Nb₂UO₆ (space group C2/m, No. 12); r2SCAN+U shifted to the HSE06 gap; computed E_onset − E_g 0.01 eV; direct-transition absorption onset at α = 10 × 10⁴ cm⁻¹ 2.04 eV; α at 589 nm (direct transitions only) 15 per μm; ideal solar cell efficiency η (thickness L = 0.5 μm, direct absorption) 25.4 %
Na₃SbBO₇P (space group P2₁/m, No. 11); r²SCAN; formation enthalpy -2.19 eV/atom
Zn₄Ba₃Ge₄ (space group Immm, No. 71); r²SCAN; Fermi-level DOS projected onto Ba 5d orbitals (per eV per Ba atom) 0.35; Fermi-level DOS projected onto Zn 3d orbitals (per eV per Zn atom) 0.006; Fermi-level DOS projected onto Ge 4s orbitals (per eV per Ge atom) 0.006; Fermi-level DOS projected onto Ge 4p orbitals (per eV per Ge atom) 0.22
Bi₂Au₂Na₃K (space group Pm, No. 6); r2SCAN+rVV10; formation enthalpy -0.41 eV/atom
InCa₃ (space group P6₃/mmc, No. 194); r²SCAN; imaginary part of the interband dielectric function at 0.5 eV 29; imaginary part of the interband dielectric function at 0.75 eV 23; imaginary part of the interband dielectric function at 1 eV 29; imaginary part of the interband dielectric function at 1.25 eV 36; imaginary part of the interband dielectric function at 1.5 eV 32; imaginary part of the interband dielectric function at 2 eV 8.8
AuYLa₂ (space group P4mm, No. 99); r²SCAN; cell volume per atom 30.8 Å³ per atom
ZrMnSe₃ (space group P2₁/m, No. 11); r2SCAN+rVV10; second-order elastic constant C44 30.0 GPa; second-order elastic constant C55 28.8 GPa; second-order elastic constant C66 13.6 GPa; second-order elastic constant C15 3.0 GPa; second-order elastic constant C25 -0.3 GPa; second-order elastic constant C35 15.4 GPa
Ga₃AgSr (space group Cmcm, No. 63); r²SCAN; computed VBM–CBM gap 0.00 eV
PuPtPb₂O₆ (space group C2/m, No. 12); r²SCAN; formation enthalpy -1.69 eV/atom
Ca2AgAu3Ga4 (space group P-4m2); r²SCAN; real part of the dielectric function at 633 nm -13; imaginary permittivity ε″ at 633 nm 19
RuFe₂Cr (space group P4/mmm, No. 123); r²SCAN; electric field gradient (EFG) V_zz at chromium nuclei 1.56 ×10²¹ V/m²; EFG asymmetry parameter η at the Cr site 0.00; absolute value of eQV_zz/h at the chromium nucleus 5.66 MHz; highest NQR transition frequency for Cr 2.83 MHz; electric field gradient (EFG) V_zz at iron nuclei -3.33 ×10²¹ V/m²; EFG asymmetry parameter η at the Fe site 0.88
Al₄Ga₃InSr₂ (space group P4̄m2, No. 115); r²SCAN; absolute value of eQV_zz/h at the indium nucleus 208 MHz; highest NQR transition frequency for In 34.6 MHz
VNiP (space group P-62m); r²SCAN; absolute value of eQV_zz/h at the nickel nucleus 5.07 MHz; highest NQR transition frequency for Ni 2.62 MHz
Sn₂Ni₉Cr (space group P4/mmm, No. 123); r²SCAN; n(Cr 3d) per atom summed over filled states 5.1; centroid of the occupied Cr 3d PDOS (E_F = 0) -2.47 eV; n(Ni 3d) per atom summed over filled states 8.9; centroid of the occupied Ni 3d PDOS (E_F = 0) -1.91 eV; n(Sn 5s) per atom summed over filled states 1.5; centroid of the occupied Sn 5s PDOS (E_F = 0) -8.69 eV
Mn₂BaP₂ (space group I4/mmm, No. 139); GW (G0W0@r2SCAN); computed lowest direct bandgap 0.82 eV; computed SOC-corrected band gap 0.53 eV; quasiparticle residue at the top of the valence band 0.69; quasiparticle weight at the conduction band minimum 0.74
C₆H₆AgBF₄N₄ (space group Pc, No. 7); r2SCAN+rVV10; n(N 2p) per atom summed over filled states 3.4; centroid of the occupied N 2p PDOS (E_VBM = 0) -6.08 eV; n(H 1s) per atom summed over filled states 0.6; centroid of the occupied H 1s PDOS (E_VBM = 0) -7.85 eV; n(F 2p) per atom summed over filled states 5.6; centroid of the occupied F 2p PDOS (E_VBM = 0) -5.23 eV